First-principles data

r²SCAN0 run on tetragonal LiCu3Cl4 [I-42m] finished: median photon energy hν for optical transitions = 11.38 eV
BEEF-vdW run on AlGeS3 [P-31m] finished: median photon energy hν for optical transitions = 5.843 eV
r²SCAN+D3(BJ) run on orthorhombic TeO2 [Pmc21] finished: median photon energy hν for optical transitions = 6.672 eV
DFT (PBEsol) run on Cs2LiSb [Cmcm] finished: median photon energy hν for optical transitions = 2.718 eV
EV93 run on orthorhombic ordered Ga0.25Al0.75P [Pmm2], neutral Al-on-Ga antisite (AlGa), in-plane biaxial strain of -0.75%, (100) orientation (pseudocubic {110}), 32-atom simulation cell finished: median photon energy hν for optical transitions = 5.035 eV
r²SCAN50 run on triclinic Cu4Ge2Te3Se3 [P1] finished: median photon energy hν for optical transitions = 6.476 eV
HSE06 hybrid DFT run on CdZn4O5 [I-4] finished: median photon energy hν for optical transitions = 8.854 eV
DFT (PBEsol) run on orthorhombic ZnSe [C222] finished: median photon energy hν for optical transitions = 4.302 eV